formula  space group  system  method  result
monoclinic ordered Mg0.25Cd0.5Hg0.25Te  Pm, monoclinic  at 6 gigapascals  PBE0  calculated direct gap Eg,dir 2.256 eV
tetragonal Cs2MgI2Cl2  I4/mmm, tetragonal  -  r2SCAN  calculated electronic band gap 4.1 eV